Calculated properties

At the DFT (LDA) level, CrC2 in P6/mmm (on the lattice of CrB2) shows a near-Fermi-level density of states (DOS, window half-width ≈ 0.2 eV) of 0.792 states/eV per atom, an average v_F of 4.036 10⁵ m/s, an electron spin polarization in an energy window around E_F of 31.63 %, a maximum local spin moment of 1.518 μB, a magnetocrystalline anisotropy energy E_MCA (positive favors an easy axis) of -0.017 meV/atom and an E_MCA/V (easy axis positive) of -0.374 MJ/m³.
According to DFT (PBEsol), WMoGeSi3 in P4mm (+2.25% biaxial strain in the (001) plane, other dimensions held) has a near-Fermi-level density of states (DOS, window half-width ≈ 0.2 eV) of 0.105 states/eV per atom, a strain energy of 21.45 meV/atom and a mean in-plane stress σ_∥ (positive = tensile) of 10.66 GPa.
According to PBEsol+SOC, Li3RhO4 in I4/mmm has a near-Fermi-level density of states (DOS, window half-width ≈ 0.2 eV) of 0.558 states/eV per atom, a maximum local spin moment of 0.932 μB and a largest single-atom μ_orb (magnitude) of 0.021 μB.
According to vdW-DF, NbSn2S6 in P-31m has a near-Fermi-level density of states (DOS, window half-width ≈ 0.2 eV) of 0.281 states/eV per atom.
According to DFT (PBEsol), PtCoNi4 in Pmmm (on the lattice of MnCoNi4) has a near-Fermi-level density of states (DOS, window half-width ≈ 0.2 eV) of 1.168 states/eV per atom, an electron spin polarization in an energy window around E_F of -65.86 % and a maximum local spin moment of 1.719 μB.
According to DFT (r2SCAN), Ti2Ta5 in I4/mmm (-3.6% biaxial strain in the (100) plane, other dimensions held) has a near-Fermi-level density of states (DOS, window half-width ≈ 0.2 eV) of 1.485 states/eV per atom, a strain energy of 56.91 meV/atom and a mean in-plane stress σ_∥ (positive = tensile) of -15.17 GPa.
According to HSEsol, ordered InP0.5Sb0.5 in P-4m2 has a near-Fermi-level density of states (DOS, window half-width ≈ 0.2 eV) of 0.341 states/eV per atom and an average v_F of 11.14 10⁵ m/s.
At the DFT (r2SCAN) level, SrLaRu2Ge2 in P4mm shows a near-Fermi-level density of states (DOS, window half-width ≈ 0.2 eV) of 0.693 states/eV per atom.
According to PBEsol+SOC, YSe in Fm-3m (on the lattice of YPo) has a near-Fermi-level density of states (DOS, window half-width ≈ 0.2 eV) of 0.758 states/eV per atom and an average v_F of 6.072 10⁵ m/s.
At the DFT (PBEsol) level, ordered Hf0.5Ti0.5VSi2 in Pmmm shows a near-Fermi-level density of states (DOS, window half-width ≈ 0.2 eV) of 0.654 states/eV per atom.
At the DFT (PBEsol) level, In3Ga2P2Bi3 in R3m shows a near-Fermi-level density of states (DOS, window half-width ≈ 0.2 eV) of 0.159 states/eV per atom.
When Fe2O3 (α, corundum, R-3c) at ambient pressure is measured, the ordered moment is 5 μB (for Fe, approximate, neutron diffraction). According to DFT (r2SCAN), α-Fe2O3 in R-3c (at 10 GPa) (remark: doubtful: the run may have ended in a false, metastable or unconverged electronic or spin state) has a near-Fermi-level density of states (DOS, window half-width ≈ 0.2 eV) of 0.234 states/eV per atom, an electron spin polarization in an energy window around E_F of -100 % and a maximum local spin moment of 0.965 μB.
At the vdW-DF-C09 level, Ta6V2Pd in Immm (+1.5% uniaxial strain along [010], other dimensions held) shows a near-Fermi-level density of states (DOS, window half-width ≈ 0.2 eV) of 0.926 states/eV per atom.
According to DFT (r2SCAN), AgCu2I4 in P-42m (-1% biaxial strain in the (110) plane) has a near-Fermi-level density of states (DOS, window half-width ≈ 0.2 eV) of 0.762 states/eV per atom, a strain energy of 0.606 meV/atom and a mean in-plane stress σ_∥ (positive = tensile) of -0.364 GPa.
At the DFT (r2SCAN) level, Ir4B in R-3m shows a near-Fermi-level density of states (DOS, window half-width ≈ 0.2 eV) of 0.881 states/eV per atom.
According to DFT (r2SCAN), Co6AlGa in P4/mmm (+1.5% biaxial strain in the (110) plane) has a near-Fermi-level density of states (DOS, window half-width ≈ 0.2 eV) of 0.605 states/eV per atom, an electron spin polarization in an energy window around E_F of -47.59 % and a maximum local spin moment of 1.763 μB.